Simulation summary

At the r²SCAN level, Ru3As2P4 (Pnnm, no. 58) shows a ΔEf of -0.60 eV atom⁻¹.